Computed values

Q: What does MACE-MPA-0 (machine-learned potential) give for orthorhombic dititanium oxide in Cmcm?
A: The ΔHf is -1.83 eV/atom.

Task: estimate the DFT-HSE06 result for trigonal CsAgHfF6 in P312 (remark: doubtful: two programs disagree under PBEsol).
Answer: c-axis lattice parameter 6.116 angstrom